Calculated properties

TiNb4Ge3 [I4/mcm], (101) surface, 6.7 Å film by DFT (r2SCAN) -> surface energy 2.0 J/m²
Pd2 Sc2 Sn1 [P4/mbm] by SCAN+rVV10 -> density of states within about 0.4 eV of the Fermi level 0.471 states/eV per atom
In3 Pt1 Sc4 [P4/mmm] by hybrid DFT (HSE06) (remark: doubtful: it includes the strain energy of another functional's geometry) -> energy of formation -0.7 eV per atom
Mn1 Ni5 [Fmmm], chromium replacing manganese (Cr_Mn) (site 1 of 2), on 1 of 8 sublattice sites by r²SCAN+rVV10 (remark: doubtful) -> density of states within about 0.4 eV of the Fermi level 1.038 states/eV per atom, spin polarisation near the Fermi level -63.73 %, net spin moment of the cell 22.43 μB, largest spin moment on one atom 3.606 μB
La2 O6 Sn1 Sr1 [P2_1/c], aluminum replacing tin (Al_Sn), on 1 of 4 sublattice sites by r²SCAN+rVV10 -> net spin moment of the cell 1 μB, largest spin moment on one atom 0.284 μB
Cl3 K1 [P-1], (0 0 1) surface plane, 7.6 Å thick film by GW (G₀W₀@r²SCAN) -> computed smallest direct gap 6.959 eV
In1 Pt3 [P6_3/mmc], neutral platinum on the indium site (Pt_In), periodic cell with 24 atoms by DFT (PBEsol) -> density of states within about 0.4 eV of the Fermi level 0.902 states/eV per atom
Ge1 La4 P2 [Cmcm] by DFT (PBEsol) -> volume 29 Å³ per atom
Bi2Te3-type In2Te3, tantalum replacing indium (Ta_In), on 1 of 14 sublattice sites by rVV10 -> density of states within about 0.4 eV of the Fermi level 0.384 states/eV per atom
Mo3 S7 Sn1 Te1 [P3m1], scandium replacing molybdenum (Sc_Mo) (site 1 of 3), on 1 of 9 sublattice sites by r²SCAN+rVV10 -> lattice constant a 3.364 Å, lattice constant c 24.82 Å, mean distance from the doped site to its 6 nearest neighbours 2.583 Å, change in volume per atom 1.440 %
Fe5CoPdPt3 [Pmm2] by r²SCAN+rVV10 -> net moment 1.9 μB per atom
I2 O15 S4 [P1], selenium replacing iodine (Se_I) (site 1 of 2), 16.7% Se doping by r²SCAN+D3(BJ) -> lattice constant a 5.359 Å, lattice constant b 6.684 Å, lattice constant c 8.987 Å, mean distance from the doped site to its 4 nearest neighbours 2.117 Å, change in volume per atom -0.840 %
Au1 Cl4 K5 [C2/m] by DFT (PBEsol) -> bulk modulus 17 GPa
Br6 Tl2 Zr1 [R-3] by r²SCAN+rVV10 -> mean electron mass 1.54 electron masses
LaLuO3 [Pnma], P substituting for O (4-fold site), 1 in 24 by DFT (r2SCAN) -> net spin moment of the cell 1 μB, largest spin moment on one atom 0.478 μB
Ba1 La1 N1 O1 [Pca2_1], (1 0 0) surface plane, 7.4 Å thick film by optB88-vdW -> electron affinity 0.7 eV